Simulation summary

crystal & symmetry & case & functional & remark & result \\
\hline
the aqueous conversion of [CdBr(H2O)5]⁺ (distorted octahedral, singlet) to [CdBr(H2O)3]⁺ (tetrahedral, singlet) & - & balanced by liquid water & r2SCAN-D4/SMD//B3LYP-D4 with no outer waters & not checked against measurements & standard Gibbs energy difference (products − reactants) at 25 °C 20.2 kJ mol⁻¹ \\
Cl-decorated Σ9 (114)[1-10] symmetric tilt grain boundary in fcc Ir & - & replacing Ir, 3.19 solute atoms per nm² & r2SCAN + Landauer transport & this method missed its lab check on pure metals' clean boundaries; a lower structure may exist; may not be converged & added area-specific resistance vs. the undoped boundary 0.176 fΩ m²; resistance-area product 0.726 fΩ m²; 1 − T̄ (T̄ = mean electron transmission probability) 59.8 %; area-normalized Landauer conductance 0.8239 ×10¹⁵ S/m² \\
quartz (silica) & No. 154 & sulfur on the oxygen site adjacent to zirconium on the silicon site, charge +3, spin 1/2, about C1 symmetry, nucleus: O with 1 Si at 1.66 Å and 1 Zr at 1.88 Å, 2.92 Å from the atom with the most spin & hybrid DFT (HSE06) & - & ¹⁷O Fermi contact term -7.50 MHz; axial component of the ¹⁷O hyperfine tensor, (A∥ − A_iso)/2 -2.49 MHz; ¹⁷O quadrupole coupling constant -2.81 MHz; nuclear quadrupole coupling asymmetry η 0.27; spin density integrated over the atom's Voronoi cell 0.021 electrons; atomic s spin population ρs (PAW sphere) 0.001 electrons \\
amorphous Ga2O3 & - & O atom (bonded to 3 Ga at 1.86 to 1.93 Å) (the higher in coupling of 2 such), defect-free, quenched sample 6 & r2SCAN with semicore states & such values missed their lab check; a learned potential made the glass & ¹⁷O quadrupole coupling constant (C_Q) 6.61 MHz \\
third transition state in the aqueous cleavage of the Zn-O bond of Zn(OH)(H2O)2-OIn(OH)2(H2O) (a cluster model of an oxide of In, Ga, Zn or Sn, such as IGZO or ITO) by oxalic acid & - & 3 further explicit waters, etchant at 1 mol/L, a path on which the metal first binds the new group; at this point: Zn-O breaks & B3LYP-D4/C-PCM & - & zinc–oxygen separation along the bond to the leaving group 2.725 Å; unsigned wavenumber of the imaginary mode 86 cm-1 \\
Si-substituted InAlP2 (P-4m2, 3.12% of In atoms replaced, dopant density 3.4×10²⁰ cm⁻³) & - & non-SOC calculation, ordered alloy host at its undoped r2SCAN lattice constants, periodic neutral impurity array & DFT (r2SCAN) & the same calculation in HSE06 missed its lab check & optical effective mass along the c axis (undoped host, rigid bands, same electron concentration) 0.318 m_0; m_opt,⊥c (undoped host, RBA, matched electron concentration) 0.517 m_0 \\
reaction Cu(dmap)* → Cu(CH3N(CH2)CH2CH(CH3)O)* + H* on Al/Cu-terminated θ-CuAl2(101) & - & dmap: 1-dimethylamino-2-propoxide & harmonic transition-state theory on optB88-vdW//rev-vdW-DF2 & the same calculation in rev-vdW-DF2 missed its lab check on barriers & log10(k1/s⁻¹), forward step, T = 200 °C -4.9; log10(k1/s⁻¹), forward step, T = 300 °C -1.6; log10(k1/s⁻¹), forward step, T = 400 °C 0.7 \\
Si–N bond scission by NH4⁺/HF2⁻ in water for the Si(NHSiH3)(OH)2-NHSiH3 cluster model of silicon nitride & - & microsolvated by 3 additional H2O, c(preassociated etchant) = 1 mol/L, associative path & ωB97M-V/C-PCM//B3LYP-D4 & this method missed its lab check & free energy of the product complex with respect to the isolated reactants at 25 °C -20.1 kJ mol⁻¹ \\
first intermediate in the aqueous cleavage of the Si-O bond of Si(OH)3-OB(OH)3⁻ (a cluster model of borosilicate glass) by two HF & - & 3 further explicit waters, etchant at 1 mol/L, its parts already together, associative path; at this point: adduct & ωB97M-V/SMD//B3LYP-D4 & - & Wiberg index of the scissile Si–O bond to the leaving group 0.69; net atomic charge of the silicon centre from intrinsic atomic orbitals 1.89 e; q_IAO(leaving O) -0.90 e; new-bond Si–F Wiberg index 0.38 \\
Si(111), with one H on each top Si atom & - & etch step (*Si)SiBr3 + H(g) → *Si• + SiHBr3(g) (H• breaking the last Si-Si back bond), 1.15 nm² cell & rev-vdW-DF2//r2SCAN+rVV10 & r2SCAN+rVV10 missed its lab check on barriers; for an etchant aimed at that atom, though a free one may go elsewhere; no saddle was found; semilocal DFT tends to lower or remove radicals' barriers & overall energy barrier (largest increase from any state to a subsequent one, including desorption) 0.37 eV \\
Co_6/ML-MoTe2 (ML = monolayer) & - & most stable cluster geometry obtained, surface reaction not included & DFT (PBEsol) & the same calculation in r2SCAN+rVV10 missed its lab check; an atom lies within the surface; a larger cell may hold a lower, longer shape; rests on an intact structure that is metastable against reacting with the surface & energy per atom relative to the bulk metal 1.92 eV; cluster binding energy per atom with respect to atoms in vacuum (> 0 if bound) 3.90 eV \\
a free-standing (111) film of 5 cation layers cut from monoclinic (P21/c) Hf0.5Zr0.5O2 & - & Hf and Zr in alternate planes, with 4 HF taken up on each face per 49 Å² cell & r2SCAN+rVV10 & not checked against measurements; sensitive to the arrangement of H & expansion (+) or contraction (−) of the 2–3 cation layer spacing relative to bulk (numbering starts at the face with the higher vacuum level) 0.2 %; expansion (+) or contraction (−) of the 3–4 cation layer spacing relative to bulk (numbering starts at the face with the higher vacuum level) 0.2 %; expansion (+) or contraction (−) of the 4–5 cation layer spacing relative to bulk (numbering starts at the face with the higher vacuum level) 0.0 % \\